PrZr2F11 (No. 72) by r²SCAN (remark: 4f levels left out) => pressure coefficient of the band gap dE_g/dP 41.2 meV/GPa, calculated band gap volume deformation potential -3.52 eV, calculated logarithmic volume derivative of the minimum direct bandgap -3.89 eV, bulk modulus under hydrostatic loading 85.6 GPa